Calculated properties

* intermetallic TiNbAu in P4/nmm, No. 129: DFT-PBEsol density of states within about 0.2 eV of the Fermi level 0.920 states/eV per atom, shear modulus (Hill average) 56.63 GPa, Young's modulus (Hill average) 152.6 GPa, elastic constant C11 226.9 GPa, elastic constant C12 128.4 GPa, elastic constant C13 136.5 GPa
* Pb4SiGe3 in R3m, No. 160: DFT-HSE06 density of states within about 0.2 eV of the Fermi level 0.298 states/eV per atom
* tetragonal lanthanum dicarbide: DFT-HSE06 density of states within about 0.2 eV of the Fermi level 0.270 states/eV per atom, mean Fermi velocity 9.044 10⁵ m/s
* tantalum hafnium molybdenum phosphide Ta2Hf2MoP5 in P-6m2, No. 187: SCAN density of states within about 0.2 eV of the Fermi level 0.564 states/eV per atom
* zirconium titanium bismuth phosphide Zr3TiBi2P2 in P3m1, No. 156: DFT-PBEsol density of states within about 0.2 eV of the Fermi level 0.328 states/eV per atom, shear modulus (Hill average) 65.67 GPa, Young's modulus (Hill average) 165.7 GPa, elastic constant C11 174.3 GPa, elastic constant C12 76.53 GPa, elastic constant C13 89.73 GPa
* manganese disilicide (MnSi2) in P4/mmm, No. 123: DFT (LDA) density of states within about 0.2 eV of the Fermi level 0.855 states/eV per atom, mean Fermi velocity 2.428 10⁵ m/s, shear modulus (Hill average) 116.2 GPa, Young's modulus (Hill average) 291.1 GPa, elastic constant C11 302.5 GPa, elastic constant C12 127.2 GPa
* L12 Pd3V, (111) in-plane biaxial strain of +2.4%: r2SCAN+SOC (remark: not the ground state) density of states within about 0.2 eV of the Fermi level 1.272 states/eV per atom, largest spin moment on one atom 1.755 μB, largest orbital moment on one atom, in size 0.025 μB
* MoTa2Se4Te2 in P3m1, No. 156, uniaxial [11-20] strain of -1.2%: r2SCAN+rVV10 density of states within about 0.2 eV of the Fermi level 0.638 states/eV per atom, energy relative to the unstrained cell 1.499 meV/atom, uniaxial stress, positive in tension -1.668 GPa
* intermetallic LaYCo in Immm, No. 71, uniaxial [100] strain of +0.8%: DFT-r2SCAN density of states within about 0.2 eV of the Fermi level 0.842 states/eV per atom, energy relative to the unstrained cell 0.453 meV/atom, uniaxial stress, positive in tension 0.570 GPa
* WSnS2Se2 in P-3m1, on the lattice of VSnS2Se2: PBEsol+SOC density of states within about 0.2 eV of the Fermi level 0.256 states/eV per atom
* intermetallic Cu4GaAl3 in P4/mmm, No. 123: DFT-HSE06 density of states within about 0.2 eV of the Fermi level 0.197 states/eV per atom
* dinickel boride (Ni2B) in C2/m, No. 12: DFT (LDA) density of states within about 0.2 eV of the Fermi level 0.460 states/eV per atom
* intermetallic V2In3 in C2/m, No. 12: HSE12 density of states within about 0.2 eV of the Fermi level 0.305 states/eV per atom
* titanium tantalum aluminum nitride Ti3TaAl2N2 in P3m1, No. 156: DFT-r2SCAN density of states within about 0.2 eV of the Fermi level 0.416 states/eV per atom
* Heusler Rh2CuSn in Fm-3m: DFT-HSE06 density of states within about 0.2 eV of the Fermi level 0.261 states/eV per atom
* intermetallic SrHg3Ga in I4mm, No. 107, uniaxial ε_[100] = +1.5%, ε⊥ = 0: r2SCAN+SOC density of states within about 0.2 eV of the Fermi level 0.418 states/eV per atom
* TiW2SiC4 in P3m1, No. 156, (0001) in-plane biaxial strain of +2%, no out-of-plane cell relaxation: DFT-HSE06 density of states within about 0.2 eV of the Fermi level 0.372 states/eV per atom, energy relative to the unstrained cell 14.86 meV/atom, mean in-plane stress, positive in tension 9.371 GPa
* Y3LuB4 in Cm: MS-B86bl density of states within about 0.2 eV of the Fermi level 0.624 states/eV per atom
* intermetallic SrPd3Au2 in P6/mmm, No. 191: HISS density of states within about 0.2 eV of the Fermi level 0.238 states/eV per atom
* Ca3Ag2Ge in P4/mmm: DFT (LDA) density of states within about 0.2 eV of the Fermi level 0.484 states/eV per atom
* intermetallic CoNi4Al5 in P4/mmm, No. 123: DFT (LDA) density of states within about 0.2 eV of the Fermi level 0.448 states/eV per atom
* intermetallic BaSrCu2Ga2 in P-3m1, No. 164, constrained to the BaSrPd2Ga2 lattice: SCAN+rVV10 density of states within about 0.2 eV of the Fermi level 0.885 states/eV per atom
* ZrTe2S in P21/m, No. 11: HSE06+D3(BJ) density of states within about 0.2 eV of the Fermi level 0.156 states/eV per atom
* ScRh2Si2 in I4/mmm: vdW-DF2 density of states within about 0.2 eV of the Fermi level 0.530 states/eV per atom, shear modulus (Hill average) 61.69 GPa, Young's modulus (Hill average) 160.7 GPa, elastic constant C11 208.6 GPa, elastic constant C12 105.6 GPa, elastic constant C13 88.45 GPa
* intermetallic TaAg in P4/mmm, No. 123: r2SCAN+SOC density of states within about 0.2 eV of the Fermi level 0.830 states/eV per atom
* intermetallic Sn2CuIn in P4/mmm, No. 123: DFT-r2SCAN density of states within about 0.2 eV of the Fermi level 0.410 states/eV per atom, mean Fermi velocity 11.24 10⁵ m/s
* intermetallic LaNiCuGa in R3m, No. 160, uniaxial [1-100] strain of +1.5%: rev-vdW-DF2 density of states within about 0.2 eV of the Fermi level 0.708 states/eV per atom, mean Fermi velocity 3.896 10⁵ m/s
* intermetallic W2IrPt in P4/mmm, No. 123: DFT (LDA) density of states within about 0.2 eV of the Fermi level 0.514 states/eV per atom, mean Fermi velocity 5.444 10⁵ m/s, shear modulus (Hill average) 205.2 GPa, Young's modulus (Hill average) 518.5 GPa, elastic constant C11 531.4 GPa, elastic constant C12 329.0 GPa
* α-Sn in Fd-3m, at 1 GPa: DFT (LDA) density of states within about 0.2 eV of the Fermi level 0.053 states/eV per atom
* lead germanide PbGe2 in I41/amd, No. 141: DFT-r2SCAN density of states within about 0.2 eV of the Fermi level 0.144 states/eV per atom
* LaPdSi in I41md, +1.5% uniaxial strain along [110]: OFR2 density of states within about 0.2 eV of the Fermi level 0.615 states/eV per atom, energy relative to the unstrained cell 1.243 meV/atom, uniaxial stress, positive in tension 1.256 GPa
* intermetallic VRu in P4/nmm, No. 129: LAK density of states within about 0.2 eV of the Fermi level 0.772 states/eV per atom, mean Fermi velocity 3.889 10⁵ m/s